First-principles data

A sheet of W2Mo3S10 (space group Cm) (1 layer) was studied in r²SCAN+rVV10, where its cleavage energy Ecl equals 0.4 J/m^2. Within r²SCAN+D3(BJ), an ultrathin sheet of Cu2TeBr6 (space group R-3) (number of layers: 1) is found to have a cleavage energy Ecl of 0.2 J/m^2.